Simulation summary

Formula	Space group	Case	Method	Remark	Result	expt.
Hf3SnO8	P4/mmm	-	PBEsol	-	calculated direct band gap 1.831 eV	-
Pb2SnTiO6	P4mm, No. 99	at 12 GPa	PBE	-	calculated direct band gap 1.874 eV	-
tetragonal argentic oxide	-	(100) in-plane biaxial strain of +1.5%	PBEsol	doubtful: the gap is so narrow that the bands may be crossed or inverted	calculated direct band gap 0.360 eV	-
Cd2PI	P3m1, No. 156	ε_[11-20] = +3%, uniaxial	PBEsol	-	⟨ε⊥⟩ -1.014 %	-
IrCu	C2/m	-	optB88-vdW	-	density of states within about 0.2 eV of the Fermi energy 1.283 states/eV per atom	-
Tl3SbTe3	R3m	+2.25% shear strain between [0001] and [11-20]	PBEsol	doubtful	distance from thallium to the closest atom in its first coordination shell 3.280 Å; first-shell Tl bond distance (max.) 3.315 Å	-
rhombohedral tetraaluminium tricarbide	-	-	PBE	-	hole effective mass (harmonic mean over directions) 0.722 mₑ	-
Al4NP2Sb	P-4m2	-	PET-OMAD-S (machine-learned potential)	-	bulk elastic modulus 89 GPa	-
rock-salt ScS	Fm-3m	-	r²SCAN	-	density of states within about 0.2 eV of the Fermi energy 0.518 states/eV per atom; avg. Fermi velocity vF 7.493 10⁵ m/s	-
CsYTi2O6	P4/mmm	at 2.5 GPa	PBE	-	lattice constant a 3.971 Å; lattice constant c 7.777 Å; density 5.599 g cm⁻³; mean nearest-neighbour distance 2.109 Å; distance from oxygen to the closest atom in its first coordination shell 1.902 Å; first-shell O bond distance (max.) 2.004 Å	-
ordered PtGe0.25Si0.75	Pm, No. 6	ε_[010] = -1%, uniaxial	PBEsol	-	first-shell Ge bond distance (max.) 2.900 Å; ⟨ε⊥⟩ 0.392 %	-
ordered Cd0.25Hg0.75Te	P-43m, No. 215	-	PBEsol	-	bulk elastic modulus 42 GPa	-
ordered Cd0.25Mg0.25Zn0.5Se	P-42m, No. 111	(110)-plane biaxial strain: +2.4%, cell clamped out of plane	PBE	-	hole effective mass (harmonic mean over directions) 0.259 mₑ; E(ε) − E(0) 9.888 meV/atom; direction-averaged in-plane stress σip (positive for tension) 2.570 GPa	-
CuAu-type In0.5Ga0.5P	-	-	GFN1-xTB (tight binding)	-	elastic constant C44 42.20 GPa; Poisson's ratio νH in the Hill approximation 0.306; estimated Vickers hardness (empirical correlation) 4.871 GPa; longitudinal wave speed cL in a polycrystal 5.205 km/s; polycrystalline shear wave velocity 2.754 km/s; elastic Debye temperature θD 317.5 K	-
BaAg2TiSe4	I222, No. 23	(010) in-plane biaxial strain of -1%	PBEsol	-	lattice constant a 6.548 Å; lattice parameter b 7.585 Å; lattice constant c 8.303 Å; density 5.773 g cm⁻³; mean nearest-neighbour distance 2.551 Å; distance from selenium to the closest atom in its first coordination shell 2.398 Å	-
dimanganese silicate	Fd-3m, No. 227	-	AM05	not the ground state; doubtful: it includes the strain energy of another functional's geometry	E_form -1.79 eV atom⁻¹	Mn2SiO4 (Pnma): formation enthalpy = -1730.5 kJ/mol (298 K)
Cu2ScAlO4	P-3m1, No. 164	-	r²SCAN	-	volume per atom 11.3 A^3/atom	-
Al2Nb	Fddd	-	PET-OMat-S (machine-learned potential)	-	E_form -0.03 eV atom⁻¹	-
HfW2MoN4	P-3m1, No. 164	(11-20)-plane biaxial strain: +2.4%, cell clamped out of plane	PBE	-	density of states within about 0.2 eV of the Fermi energy 0.383 states/eV per atom	-
CdMnPI	Cm, No. 8	-	LDA	-	volume per atom 23.5 A^3/atom	-
HfZr3O8	C222	-	HSE06@PBE	-	calculated direct band gap 5.992 eV	-
Cd3SnS4	R-3m, No. 166	lattice fixed to that of Cd3GeS4	r²SCAN	-	density of states within about 0.2 eV of the Fermi energy 0.138 states/eV per atom	-
Ni2PClBr2	-	sheet	PBEsol	-	magnetic moment per atom 0.20 μB per atom	-
Pb4GeSn3	P2	-	PET-OMat-S (machine-learned potential)	-	E_form 0.19 eV atom⁻¹	-
H3AlO3	P212121, No. 19	-	PBE	-	first-shell H bond distance (max.) 1.002 Å	-
ordered Ga0.2Al0.8P0.2As0.8	R3m, No. 160	(0001) in-plane biaxial strain of -2%	r²SCAN	-	E(ε) − E(0) 10.30 meV/atom; direction-averaged in-plane stress σip (positive for tension) -3.810 GPa	-
Sr2ZnBi2	Ibam, No. 72	+2.4% strain along [001], no Poisson relaxation	PBE+D3	-	calculated band gap Eg 0.00 eV	-
GaAsP2Se6	P21	-2% biaxial strain in the (100) plane	PBEsol	-	lattice constant a 6.657 Å; lattice parameter b 7.275 Å; lattice constant c 9.501 Å; density 4.913 g cm⁻³; mean nearest-neighbour distance 2.302 Å; distance from selenium to the closest atom in its first coordination shell 2.153 Å	-
ordered AlSe0.75S0.25	Cm, No. 8	-	r²SCAN+D3(BJ)	doubtful	CBM effective mass 0.47 mₑ	-
boron monophosphide	P63/mmc, No. 194	-	optB88-vdW	-	bulk elastic modulus 71 GPa	BP (diamond-like, F-43m): bulk modulus = 174 GPa
FeSi	Pm-3m	-	r²SCAN	-	E_form -0.28 eV atom⁻¹	FeSi (P213): formation enthalpy = -80.3 kJ/mol (298 K)
BaSrFeBiO6	F-43m, No. 216	-	PBEsol	not the ground state	E_form -1.90 eV atom⁻¹	-